DFT results

ωB97X-D3(BJ) run on the product complex of the gas-phase protolysis Co(CH2CHCH2)(CO)3 + CH3OH → Co(CH3O)(CO)3 + CH3CHCH2, singlet finished: H–C distance (bond formed in the reaction) = 1.10 angstrom, Mayer bond order for the hydrogen–carbon bond established in the course of the reaction = 0.96
RPBE//rev-vdW-DF2 run on O2* on Si-terminated TiSi2(021) (C49 phase, cell with a < c < b) (remark: the same calculation in rev-vdW-DF2 missed its lab check; some starts fell apart, so it may be short-lived) finished: E_ad (negative = bound) = -2.08 eV, reaction energy of formation from gaseous H2O and gaseous H2 = 2.64 eV
r2SCAN+rVV10//rev-vdW-DF2 run on H–H bond cleavage (H2* → 2 H*) on Rh(111) at a Cp precoverage of 2.5 per nm², A = 1.57 nm² (remark: not checked against measurements; an adsorbed state may be short-lived; the slab's lower magnetic state isn't used) finished: reaction energy E_rxn, non-interacting separate adsorbates = -0.73 eV
r²SCAN run on a-InGaZnO4 (low density, 5.53 g/cc), O atom (bonded to 1 Ga and 2 Zn; 3.63 Å from the defect) at interstitial H (charge +1; as a hydroxyl; nearest metals In at 2.5 Å, Zn at 2.6 Å, Zn at 2.8 Å, Ga at 2.9 Å and Zn at 3.2 Å) (remark: such values missed their lab check; a learned potential made the glass) finished: ¹⁷O quadrupolar coupling constant C_Q = 5.46 MHz, quadrupolar asymmetry = 0.51
scalar-relativistic LDA run on an isolated pair of neutral H and Hg atoms, lowest electronic state found, head-on collision, by centre-of-mass energy (remark: not checked against measurements) finished: r_min at 1000 eV = 0.2278 angstrom, r_min at 3000 eV = 0.1327 angstrom
r2SCAN+rVV10 run on two layers of pseudomorphic Co on Cu(111) (remark: the added element's arrangement is assumed) finished: WF = 5.07 eV
r2SCAN+rVV10 run on indium-doped wurtzite GaN (8.33% of cation sites), (0001) growth plane, +3% biaxial strain, one quasi-random Ga44In4N48 simulation cell, free of domain walls (remark: not checked against measurements) finished: piezoelectric tensor component e33 = 1.22 C m⁻², piezoelectric tensor component e31 = -0.18 C m⁻², piezoelectric tensor component e15 = -0.16 C m⁻², e31,f piezoelectric coefficient of a substrate-clamped film = -0.51 C m⁻²
r2SCAN+rVV10 run on Cr-doped zinc-blende AlN (8.33% of cations replaced), zero stress, one Al44Cr4N48 special quasirandom structure (SQS) finished: mean Bader charge on Al atoms = 2.49 e, mean Bader charge on Cr atoms = 1.54 e, mean Bader charge on N atoms = -2.41 e